Computed values

Compound; Symmetry; Case; Method; Remark; Result; observed
Fe2GeO5; Imm2; temperature: 300; Boltzmann equation in r²SCAN+U; without scattering by spins; "orientation-averaged phonon thermal conductivity at T = 300 K from r²SCAN+U Boltzmann transport calculations 17.35 W/(m·K); lattice thermal conductivity κ_l along the lowest-conductivity direction, calculated with r²SCAN+U at 300 K 10.55 W/(m·K); κ_L,max/κ_L,min (r2SCAN+U, 300 K) 2.9"; -
NiBeO2; P3m1; temperature: 300, grain: 20; Boltzmann equation in r²SCAN+U; without scattering by spins; "orientation-averaged phonon thermal conductivity at T = 300 K from r²SCAN+U Boltzmann transport calculations 13.54 W/(m·K); smallest principal value of the lattice thermal conductivity tensor at 300 K from the Boltzmann transport equation with r²SCAN+U 12.37 W/(m·K); ratio of maximum to minimum directional lattice thermal conductivity at 300 K from the Boltzmann transport equation with r2SCAN+U 1.14; κ_l,avg at T = 300 K and grain size d = 20 nm from r²SCAN+U 6.7 W/(m·K)"; -
CuNaO2; Cmcm; temperature: 300; Boltzmann equation in r²SCAN+U; -; "orientation-averaged phonon thermal conductivity at T = 300 K from r²SCAN+U Boltzmann transport calculations 8.18 W/(m·K); lattice thermal conductivity κ_l along the lowest-conductivity direction, calculated with r²SCAN+U at 300 K 3.65 W/(m·K); κ_L,max/κ_L,min (r2SCAN+U, 300 K) 4.5; mode-averaged phonon linewidth normalized by frequency at 300 K in r2SCAN with a Hubbard U correction 2.7 %; wave-like tunneling fraction of the lattice thermal conductivity at 300 K from the Boltzmann transport equation with r2SCAN+U 5.18 %"; -
MoGaO3; P63/mmc; temperature: 300; Boltzmann equation in r²SCAN+U; without scattering by spins; "orientation-averaged phonon thermal conductivity at T = 300 K from r²SCAN+U Boltzmann transport calculations 51.19 W/(m·K); lattice thermal conductivity κ_l along the lowest-conductivity direction, calculated with r²SCAN+U at 300 K 43.79 W/(m·K); κ_L,max/κ_L,min (r2SCAN+U, 300 K) 1.3"; -
CuKO2; Cmcm; temperature: 300; Boltzmann equation in r²SCAN+U; -; "orientation-averaged phonon thermal conductivity at T = 300 K from r²SCAN+U Boltzmann transport calculations 6.22 W/(m·K); lattice thermal conductivity κ_l along the lowest-conductivity direction, calculated with r²SCAN+U at 300 K 2.06 W/(m·K); κ_L,max/κ_L,min (r2SCAN+U, 300 K) 6.4; mode-averaged phonon linewidth normalized by frequency at 300 K in r2SCAN with a Hubbard U correction 2.5 %; wave-like tunneling fraction of the lattice thermal conductivity at 300 K from the Boltzmann transport equation with r2SCAN+U 4.12 %"; -
Ni7O10; P2/m; temperature: 300; Boltzmann equation in r²SCAN+U; without scattering by spins; "orientation-averaged phonon thermal conductivity at T = 300 K from r²SCAN+U Boltzmann transport calculations 17.49 W/(m·K); lattice thermal conductivity κ_l along the lowest-conductivity direction, calculated with r²SCAN+U at 300 K 8.21 W/(m·K); κ_L,max/κ_L,min (r2SCAN+U, 300 K) 3.9"; -
BaCu2O4; C2/m; temperature: 300; Boltzmann equation in r²SCAN+U; -; "orientation-averaged phonon thermal conductivity at T = 300 K from r²SCAN+U Boltzmann transport calculations 9.63 W/(m·K); lattice thermal conductivity κ_l along the lowest-conductivity direction, calculated with r²SCAN+U at 300 K 2.05 W/(m·K); κ_L,max/κ_L,min (r2SCAN+U, 300 K) 11.6; mode-averaged phonon linewidth normalized by frequency at 300 K in r2SCAN with a Hubbard U correction 2.1 %; wave-like tunneling fraction of the lattice thermal conductivity at 300 K from the Boltzmann transport equation with r2SCAN+U 4.83 %"; -
AlWB2O6; R-3; temperature: 300, grain: 20; Boltzmann equation in r²SCAN+U; without scattering by spins; "orientation-averaged phonon thermal conductivity at T = 300 K from r²SCAN+U Boltzmann transport calculations 29.79 W/(m·K); smallest principal value of the lattice thermal conductivity tensor at 300 K from the Boltzmann transport equation with r²SCAN+U 23.83 W/(m·K); ratio of maximum to minimum directional lattice thermal conductivity at 300 K from the Boltzmann transport equation with r2SCAN+U 1.37; κ_l,avg at T = 300 K and grain size d = 20 nm from r²SCAN+U 7.3 W/(m·K)"; -
AlCrO2(OH)2; Pm; temperature: 300, grain: 20; Boltzmann equation in r²SCAN+U; without scattering by spins; "orientation-averaged phonon thermal conductivity at T = 300 K from r²SCAN+U Boltzmann transport calculations 32.41 W/(m·K); smallest principal value of the lattice thermal conductivity tensor at 300 K from the Boltzmann transport equation with r²SCAN+U 25.76 W/(m·K); ratio of maximum to minimum directional lattice thermal conductivity at 300 K from the Boltzmann transport equation with r2SCAN+U 1.64; κ_l,avg at T = 300 K and grain size d = 20 nm from r²SCAN+U 11.0 W/(m·K)"; -
AlBe3CuO5; R3m; temperature: 300, grain: 20; Boltzmann equation in r²SCAN+U; -; "orientation-averaged phonon thermal conductivity at T = 300 K from r²SCAN+U Boltzmann transport calculations 85.06 W/(m·K); smallest principal value of the lattice thermal conductivity tensor at 300 K from the Boltzmann transport equation with r²SCAN+U 34.11 W/(m·K); ratio of maximum to minimum directional lattice thermal conductivity at 300 K from the Boltzmann transport equation with r2SCAN+U 3.24; average frequency-normalised phonon broadening at 300 K from r2SCAN+U Boltzmann transport calculations 0.49 %; wave-like tunneling fraction of the lattice thermal conductivity at 300 K from the Boltzmann transport equation with r2SCAN+U 0.21 %; κ_l,avg at T = 300 K and grain size d = 20 nm from r²SCAN+U 23.0 W/(m·K)"; -
V2O5; C2/m; temperature: 300; Boltzmann equation in r²SCAN+U+rVV10; -; "orientation-averaged phonon thermal conductivity at T = 300 K from r²SCAN+U Boltzmann transport calculations 4.73 W/(m·K); smallest principal value of the lattice thermal conductivity tensor at 300 K from the Boltzmann transport equation with r²SCAN+U 0.91 W/(m·K); ratio of maximum to minimum directional lattice thermal conductivity at 300 K from r2SCAN+U with van der Waals corrections 8.6; mean relative phonon linewidth at 300 K (dispersion-corrected r2SCAN+U) 2.7 %; wave-like tunneling fraction of the lattice thermal conductivity at 300 K from the Boltzmann transport equation with r2SCAN+U 9.00 %"; V2O5 (Pmmn): thermal conductivity 4.4 W/(m K) (298 K)
CrAl3O6; R3; temperature: 300, grain: 20; Boltzmann equation in r²SCAN+U; without scattering by spins; "orientation-averaged phonon thermal conductivity at T = 300 K from r²SCAN+U Boltzmann transport calculations 28.71 W/(m·K); smallest principal value of the lattice thermal conductivity tensor at 300 K from the Boltzmann transport equation with r²SCAN+U 28.17 W/(m·K); ratio of maximum to minimum directional lattice thermal conductivity at 300 K from the Boltzmann transport equation with r2SCAN+U 1.06; κ_l,avg at T = 300 K and grain size d = 20 nm from r²SCAN+U 8.8 W/(m·K)"; -
LiCuO2; C2/m; temperature: 300; Boltzmann equation in r²SCAN+U; -; "orientation-averaged phonon thermal conductivity at T = 300 K from r²SCAN+U Boltzmann transport calculations 15.54 W/(m·K); lattice thermal conductivity κ_l along the lowest-conductivity direction, calculated with r²SCAN+U at 300 K 5.80 W/(m·K); κ_L,max/κ_L,min (r2SCAN+U, 300 K) 5.7; mode-averaged phonon linewidth normalized by frequency at 300 K in r2SCAN with a Hubbard U correction 3.5 %; wave-like tunneling fraction of the lattice thermal conductivity at 300 K from the Boltzmann transport equation with r2SCAN+U 2.02 %"; -
Rb3CuO2; P21/c; temperature: 300; Boltzmann equation in r²SCAN+U; -; "orientation-averaged phonon thermal conductivity at T = 300 K from r²SCAN+U Boltzmann transport calculations 0.77 W/(m·K); smallest principal value of the lattice thermal conductivity tensor at 300 K from the Boltzmann transport equation with r²SCAN+U 0.70 W/(m·K); ratio of maximum to minimum directional lattice thermal conductivity at 300 K from the Boltzmann transport equation with r2SCAN+U 1.23; mode-averaged phonon linewidth normalized by frequency at 300 K in r2SCAN with a Hubbard U correction 7.6 %; fraction of the lattice thermal conductivity from wave-like tunneling at 300 K in r2SCAN with a Hubbard U correction 38 %"; -
FeSbO4; Cmmm; temperature: 300, grain: 20; Boltzmann equation in r²SCAN+U; without scattering by spins; "orientation-averaged phonon thermal conductivity at T = 300 K from r²SCAN+U Boltzmann transport calculations 29.80 W/(m·K); smallest principal value of the lattice thermal conductivity tensor at 300 K from the Boltzmann transport equation with r²SCAN+U 18.93 W/(m·K); ratio of maximum to minimum directional lattice thermal conductivity at 300 K from the Boltzmann transport equation with r2SCAN+U 2.23; κ_l,avg at T = 300 K and grain size d = 20 nm from r²SCAN+U 9.6 W/(m·K)"; -
Mg2VO3; Immm; temperature: 300, grain: 20; Boltzmann equation in r²SCAN+U; without scattering by spins; "orientation-averaged phonon thermal conductivity at T = 300 K from r²SCAN+U Boltzmann transport calculations 34.84 W/(m·K); smallest principal value of the lattice thermal conductivity tensor at 300 K from the Boltzmann transport equation with r²SCAN+U 30.96 W/(m·K); ratio of maximum to minimum directional lattice thermal conductivity at 300 K from the Boltzmann transport equation with r2SCAN+U 1.26; κ_l,avg at T = 300 K and grain size d = 20 nm from r²SCAN+U 11.2 W/(m·K)"; -
CuCsO; Cmcm; temperature: 300; Boltzmann equation in r²SCAN+U; -; "orientation-averaged phonon thermal conductivity at T = 300 K from r²SCAN+U Boltzmann transport calculations 1.38 W/(m·K); smallest principal value of the lattice thermal conductivity tensor at 300 K from the Boltzmann transport equation with r²SCAN+U 0.79 W/(m·K); ratio of maximum to minimum directional lattice thermal conductivity at 300 K from the Boltzmann transport equation with r2SCAN+U 2.80; average frequency-normalised phonon broadening at 300 K from r2SCAN+U Boltzmann transport calculations 5.65 %; wave-like tunneling fraction of the lattice thermal conductivity at 300 K from the Boltzmann transport equation with r2SCAN+U 8.06 %"; -
MgMoO4; P-1; temperature: 300; Boltzmann equation in r²SCAN+U; -; "orientation-averaged phonon thermal conductivity at T = 300 K from r²SCAN+U Boltzmann transport calculations 2.35 W/(m·K); smallest principal value of the lattice thermal conductivity tensor at 300 K from the Boltzmann transport equation with r²SCAN+U 2.14 W/(m·K); ratio of maximum to minimum directional lattice thermal conductivity at 300 K from the Boltzmann transport equation with r2SCAN+U 1.19; mode-averaged phonon linewidth normalized by frequency at 300 K in r2SCAN with a Hubbard U correction 2.9 %; fraction of the lattice thermal conductivity from wave-like tunneling at 300 K in r2SCAN with a Hubbard U correction 22 %"; -
CsNi2CoO6; Cmcm; temperature: 300; Boltzmann equation in r²SCAN+U; -; "orientation-averaged phonon thermal conductivity at T = 300 K from r²SCAN+U Boltzmann transport calculations 50.21 W/(m·K); lattice thermal conductivity κ_l along the lowest-conductivity direction, calculated with r²SCAN+U at 300 K 1.14 W/(m·K); κ_L,max/κ_L,min (r2SCAN+U, 300 K) 71.6; mode-averaged phonon linewidth normalized by frequency at 300 K in r2SCAN with a Hubbard U correction 0.7 %; wave-like tunneling fraction of the lattice thermal conductivity at 300 K from the Boltzmann transport equation with r2SCAN+U 1.14 %"; -
WZrO4; R-3m; temperature: 300; Boltzmann equation in r²SCAN+U; without scattering by spins; "orientation-averaged phonon thermal conductivity at T = 300 K from r²SCAN+U Boltzmann transport calculations 16.45 W/(m·K); smallest principal value of the lattice thermal conductivity tensor at 300 K from the Boltzmann transport equation with r²SCAN+U 15.08 W/(m·K); ratio of maximum to minimum directional lattice thermal conductivity at 300 K from the Boltzmann transport equation with r2SCAN+U 1.14"; -
TiTaO4; P21/c; temperature: 300; Boltzmann equation in r²SCAN+U; without scattering by spins; "orientation-averaged phonon thermal conductivity at T = 300 K from r²SCAN+U Boltzmann transport calculations 10.90 W/(m·K); smallest principal value of the lattice thermal conductivity tensor at 300 K from the Boltzmann transport equation with r²SCAN+U 8.12 W/(m·K); ratio of maximum to minimum directional lattice thermal conductivity at 300 K from the Boltzmann transport equation with r2SCAN+U 1.71"; -
scheelite-type PbWO4; I41/a; temperature: 300; Boltzmann equation in r²SCAN+U; -; "orientation-averaged phonon thermal conductivity at T = 300 K from r²SCAN+U Boltzmann transport calculations 1.46 W/(m·K); smallest principal value of the lattice thermal conductivity tensor at 300 K from the Boltzmann transport equation with r²SCAN+U 1.37 W/(m·K); ratio of maximum to minimum directional lattice thermal conductivity at 300 K from the Boltzmann transport equation with r2SCAN+U 1.10; average frequency-normalised phonon broadening at 300 K from r2SCAN+U Boltzmann transport calculations 4.18 %; wave-like tunneling fraction of the lattice thermal conductivity at 300 K from the Boltzmann transport equation with r2SCAN+U 22.02 %"; -
Ga2Fe2As2O9; Pbam; temperature: 300; Boltzmann equation in r²SCAN+U; without scattering by spins; "orientation-averaged phonon thermal conductivity at T = 300 K from r²SCAN+U Boltzmann transport calculations 6.57 W/(m·K); lattice thermal conductivity κ_l along the lowest-conductivity direction, calculated with r²SCAN+U at 300 K 4.65 W/(m·K); κ_L,max/κ_L,min (r2SCAN+U, 300 K) 1.8"; -
VNa2O2F; C2/m; temperature: 300; Boltzmann equation in r²SCAN+U; without scattering by spins; "orientation-averaged phonon thermal conductivity at T = 300 K from r²SCAN+U Boltzmann transport calculations 8.69 W/(m·K); lattice thermal conductivity κ_l along the lowest-conductivity direction, calculated with r²SCAN+U at 300 K 5.58 W/(m·K); κ_L,max/κ_L,min (r2SCAN+U, 300 K) 1.8"; -
Ni3MgO7; R-3; temperature: 300; Boltzmann equation in r²SCAN+U; -; "orientation-averaged phonon thermal conductivity at T = 300 K from r²SCAN+U Boltzmann transport calculations 33.66 W/(m·K); smallest principal value of the lattice thermal conductivity tensor at 300 K from the Boltzmann transport equation with r²SCAN+U 6.16 W/(m·K); ratio of maximum to minimum directional lattice thermal conductivity at 300 K from the Boltzmann transport equation with r2SCAN+U 7.70; mode-averaged phonon linewidth normalized by frequency at 300 K in r2SCAN with a Hubbard U correction 0.6 %; fraction of the lattice thermal conductivity from wave-like tunneling at 300 K in r2SCAN with a Hubbard U correction 1 %"; -
V3Ti2CsO12; R-3c; temperature: 300; Boltzmann equation in r²SCAN+U; -; "orientation-averaged phonon thermal conductivity at T = 300 K from r²SCAN+U Boltzmann transport calculations 1.59 W/(m·K); smallest principal value of the lattice thermal conductivity tensor at 300 K from the Boltzmann transport equation with r²SCAN+U 1.48 W/(m·K); ratio of maximum to minimum directional lattice thermal conductivity at 300 K from the Boltzmann transport equation with r2SCAN+U 1.22; mode-averaged phonon linewidth normalized by frequency at 300 K in r2SCAN with a Hubbard U correction 5.2 %; fraction of the lattice thermal conductivity from wave-like tunneling at 300 K in r2SCAN with a Hubbard U correction 53 %"; -
Al2Fe2As2O9; Pbam; temperature: 300; Boltzmann equation in r²SCAN+U; without scattering by spins; "orientation-averaged phonon thermal conductivity at T = 300 K from r²SCAN+U Boltzmann transport calculations 9.16 W/(m·K); lattice thermal conductivity κ_l along the lowest-conductivity direction, calculated with r²SCAN+U at 300 K 6.01 W/(m·K); κ_L,max/κ_L,min (r2SCAN+U, 300 K) 2"; -
MnCoRbO4; P21/m; temperature: 300; Boltzmann equation in r²SCAN+U; without scattering by spins; "orientation-averaged phonon thermal conductivity at T = 300 K from r²SCAN+U Boltzmann transport calculations 21.10 W/(m·K); lattice thermal conductivity κ_l along the lowest-conductivity direction, calculated with r²SCAN+U at 300 K 3.35 W/(m·K)"; -
VCdO3; Cmcm; temperature: 300; Boltzmann equation in r²SCAN+U; without scattering by spins; "orientation-averaged phonon thermal conductivity at T = 300 K from r²SCAN+U Boltzmann transport calculations 3.40 W/(m·K); lattice thermal conductivity κ_l along the lowest-conductivity direction, calculated with r²SCAN+U at 300 K 2.20 W/(m·K); κ_L,max/κ_L,min (r2SCAN+U, 300 K) 2.4"; -
VAlO4; Cmcm; temperature: 300; Boltzmann equation in r²SCAN+U; -; "orientation-averaged phonon thermal conductivity at T = 300 K from r²SCAN+U Boltzmann transport calculations 22.34 W/(m·K); lattice thermal conductivity κ_l along the lowest-conductivity direction, calculated with r²SCAN+U at 300 K 19.8 W/(m·K); κ_L,max/κ_L,min (r2SCAN+U, 300 K) 1.3; mode-averaged phonon linewidth normalized by frequency at 300 K in r2SCAN with a Hubbard U correction 0.9 %; wave-like tunneling fraction of the lattice thermal conductivity at 300 K from the Boltzmann transport equation with r2SCAN+U 1.65 %"; -
2H-CuYO2; -; temperature: 300; Boltzmann equation in r²SCAN+U; -; "orientation-averaged phonon thermal conductivity at T = 300 K from r²SCAN+U Boltzmann transport calculations 23.37 W/(m·K); lattice thermal conductivity κ_l along the lowest-conductivity direction, calculated with r²SCAN+U at 300 K 20.1 W/(m·K); ratio of maximum to minimum directional lattice thermal conductivity at 300 K from the Boltzmann transport equation with r2SCAN+U 1.48; average frequency-normalised phonon broadening at 300 K from r2SCAN+U Boltzmann transport calculations 1.55 %; wave-like tunneling fraction of the lattice thermal conductivity at 300 K from the Boltzmann transport equation with r2SCAN+U 0.66 %"; -
In8Mn3CdO16; P-4m2; temperature: 300, grain: 50; Boltzmann equation in r²SCAN+U; without scattering by spins; "orientation-averaged phonon thermal conductivity at T = 300 K from r²SCAN+U Boltzmann transport calculations 13.95 W/(m·K); smallest principal value of the lattice thermal conductivity tensor at 300 K from the Boltzmann transport equation with r²SCAN+U 13.88 W/(m·K); ratio of maximum to minimum directional lattice thermal conductivity at 300 K from the Boltzmann transport equation with r2SCAN+U 1.02; κ_l,avg at T = 300 K and grain size d = 50 nm from r²SCAN+U 4.2 W/(m·K)"; -